First-principles data

Task: estimate the r2SCAN meta-GGA result for ZrAu2 in I4/mmm.
Answer: density of states N(E) averaged over approximately EF ± 0.4 eV 0.492 states/eV per atom

Q: What does MVS give for tetragonal intermetallic Hf3RhCo2 in P4/mmm (remark: doubtful)?
A: The largest single-site spin moment (m_max) is 1.447 Bohr magnetons.